Bi$_2$RuFeO$_6$ [R3] | DFT (PBE) | DOS within ~0.2 eV of E$_F$ 0.578 states/eV per atom | spin polarisation near the Fermi level -23.90 % | largest single-site spin moment (m$_{max}$) 3.756 Bohr magnetons
AgF6MnRb2 [Fm-3m, No. 225] | DFT (PBEsol) | atomic volume 15.8 Å^3/atom
AlB2-type YB$_2$, -2% biaxial strain in the (0001) plane | DFT (r2SCAN) | DOS within ~0.2 eV of E$_F$ 0.300 states/eV per atom | average Fermi velocity 6.497 10⁵ m/s | mean biaxial stress (tension positive) -8.178 GPa
MoWSe4 [P-3m1] | PBE+D3(BJ) | volumetric mass density 8.325 g/cm³ | mean nearest-neighbour (NN) spacing 2.532 Å | lattice parameter a 3.279 Å | c-axis length 25.52 Å | mean distance between the molybdenum site and the 6 closest atoms 2.528 Å